Simulation summary

[PET-MAD-S 1.6 (machine-learned potential)] Ca3Cd2 (P-3m1) (remark: without LO-TO splitting): highest-frequency Γ mode without LO–TO splitting = 175 cm-1
[r2SCAN] CSi3 (Cm) (remark: without LO-TO splitting): highest-frequency Γ mode without LO–TO splitting = 738 cm-1
[r2SCAN] VW₂Mo₅ (I4/mmm) (remark: without LO-TO splitting): highest-frequency Γ mode without LO–TO splitting = 278 cm-1
[PBEsol] Ta₄CN₃ (Cmm2) (remark: without LO-TO splitting): highest-frequency Γ mode without LO–TO splitting = 673 cm-1
[BEEF-vdW] H₃SBr (R3m), +3% uniaxial strain along [1-100], other dimensions held (remark: doubtful: it relaxed to a cell whose proportions differ from the given one's by over 8%; without LO-TO splitting): highest-frequency Γ mode without LO–TO splitting = 2194 cm-1
[SevenNet-l3i5 (machine-learned potential)] LiAcPb₂Se₄ (I4/mmm) (remark: without LO-TO splitting): highest-frequency Γ mode without LO–TO splitting = 134 cm-1
[PET-OMat-S (machine-learned potential)] Hg₃Se₂Te (P3m1) (remark: without LO-TO splitting): highest-frequency Γ mode without LO–TO splitting = 158 cm-1
[PBEsol] ZrSe (P6̄m2), on the lattice of ZrTe (remark: without LO-TO splitting): highest-frequency Γ mode without LO–TO splitting = 175 cm-1
[r2SCAN] Ga₂Al₃N₅ (I4/mmm), at 8 GPa (remark: without LO-TO splitting): highest-frequency Γ mode without LO–TO splitting = 826 cm-1
[PBEsol] SrCa₃S₄ (R3̄m) (remark: without LO-TO splitting): highest-frequency Γ mode without LO–TO splitting = 322 cm-1
[r2SCAN] ZnIn₂SnAs₄ (I4̄2m) (remark: without LO-TO splitting): highest-frequency Γ mode without LO–TO splitting = 232 cm-1
[r2SCAN] Ti₂FeH₂ (I4/mmm) (remark: without LO-TO splitting): highest-frequency Γ mode without LO–TO splitting = 1313 cm-1
[HSE06+D3] B₂ClBr₅ (Pm), at 4 GPa (remark: without LO-TO splitting): highest-frequency Γ mode without LO–TO splitting = 926 cm-1
[SevenNet-0 (machine-learned potential)] InBPSb (R3m) (remark: doubtful: it relaxed to a cell whose proportions differ from the given one's by over 8%; without LO-TO splitting): highest-frequency Γ mode without LO–TO splitting = 563 cm-1
[HSEsol] CuBC₄N₄ (P4̄3m) (remark: without LO-TO splitting): highest-frequency Γ mode without LO–TO splitting = 2379 cm-1
[r2SCAN] Mg2Hg4Se5Te (P3m1), on the lattice of Mg2Cd4Se5Te (remark: without LO-TO splitting): highest-frequency Γ mode without LO–TO splitting = 291 cm-1
[PBEsol] ZrNi₂Al (P6₃/mmc) (remark: without LO-TO splitting): highest-frequency Γ mode without LO–TO splitting = 359 cm-1
[BEEF-vdW] ZrCo₃B (Pm3̄m) (remark: without LO-TO splitting): highest-frequency Γ mode without LO–TO splitting = 662 cm-1
[r2SCAN] NbAgCo3Ni (R3m), +1.5% biaxial strain in the (0001) plane, other dimensions held (remark: without LO-TO splitting): highest-frequency Γ mode without LO–TO splitting = 350 cm-1
[r2SCAN] Zn₆TiO₈ (Fm3̄m) (remark: without LO-TO splitting): highest-frequency Γ mode without LO–TO splitting = 631 cm-1
[PBEsol] Sc₄Pd₃PtBi₄ (P4̄3m) (remark: without LO-TO splitting): highest-frequency Γ mode without LO–TO splitting = 223 cm-1
[PBEsol] BaFeRhP2 (I-4m2), +1% uniaxial strain along [001], other dimensions held (remark: without LO-TO splitting): highest-frequency Γ mode without LO–TO splitting = 402 cm-1
[PET-OMAD-S (machine-learned potential)] MoWSi2C4 (P3m1) (remark: without LO-TO splitting): highest-frequency Γ mode without LO–TO splitting = 792 cm-1
[PBEsol] InGa₃P₃Bi (R3m) (remark: without LO-TO splitting): highest-frequency Γ mode without LO–TO splitting = 370 cm-1